Simulation summary

face-centered cubic Ag, (111)-oriented surface / BEEF-vdW, on RPBE's structures / adsorption energy of COOH by BEEF-vdW 0.22 eV / adsorption energy of COOH less that of HCOO by BEEF-vdW 0.91 eV / adsorption energy of HCOO by BEEF-vdW -0.69 eV
GaFe4 in I4/m, tetragonal, (121)-oriented surface / BEEF-vdW, on RPBE's structures / adsorption energy of COOH by BEEF-vdW -1.02 eV / adsorption energy of COOH less that of HCOO by BEEF-vdW 0.69 eV / adsorption energy of HCOO by BEEF-vdW -1.71 eV